Calculated properties

Task: estimate the r2SCAN result for Hf2ZrRh3 [P4/mmm].
Answer: orbital-resolved DOS at EF for Hf 5d (eV⁻¹ per Hf atom) 0.55, orbital-resolved DOS at EF for Zr 4d (eV⁻¹ per Zr atom) 1.50 and orbital-resolved DOS at EF for Rh 4d (eV⁻¹ per Rh atom) 0.57

Task: estimate the r²SCAN+rVV10 result for TiAg₃Te₄ [P-43m].
Answer: orbital-resolved DOS at EF for Ag 4d (eV⁻¹ per Ag atom) 0.43, orbital-resolved DOS at EF for Ti 3d (eV⁻¹ per Ti atom) 1.20, orbital-resolved DOS at EF for Te 5s (eV⁻¹ per Te atom) 0.003 and orbital-resolved DOS at EF for Te 5p (eV⁻¹ per Te atom) 1.34